First-principles data

Calculations on TlRbTe2O6 [R3m, no. 160] with r2SCAN+rVV10 yield a net magnetization of 0.0 μB per atom.